{"formula": "a free-standing (110) film of 6 cation layers cut from rutile (P42/mnm) TiO2", "case": "2×1 cell, bare, doped with 2 Al for Ti and 1 O vacancy per 38 Å² cell, dopants in the outermost cation layer", "xc": "r2SCAN+rVV10", "remark": "not checked against measurements", "mean effective coordination number of Al": 3.9, "mean bond length of Al [Å]": 1.794, "mean Bader charge of Al [e]": 2.48, "shortest distance from Al to Al [Å]": 2.57, "shortest distance from Al to O vacancy [Å]": 2.26, "mean change in the bond vectors far from the dopants [Å]": 0.01}
{"formula": "a free-standing (10-10) film of 6 cation layers cut from wurtzite (P63mc) GaN", "case": "2×1 cell, bare, doped with 1 Al for Ga per 33 Å² cell, dopants in the outermost cation layer", "xc": "r2SCAN+rVV10", "remark": "not checked against measurements", "mean effective coordination number of Al": 3.9, "mean bond length of Al [Å]": 1.873, "mean Bader charge of Al [e]": 2.42, "mean change in the bond vectors far from the dopants [Å]": 0.00}
{"formula": "a free-standing (001) film of 6 cation layers cut from polar orthorhombic (Pca21) ZrO2", "case": "polar axis c, 1×2 cell, with 2 × (OH⁻ added on the positive face and H⁺ added on the negative face), doped with 1 Al for Zr and 1 F for O per 53 Å² cell, dopants in the middle layers", "xc": "r2SCAN+rVV10", "remark": "not checked against measurements", "mean effective coordination number of Al": 4.7, "mean bond length of Al [Å]": 1.884, "mean Bader charge of Al [e]": 2.50, "mean number of cations bound to F": 2, "mean bond length of F [Å]": 2.110, "mean Bader charge of F [e]": -0.79}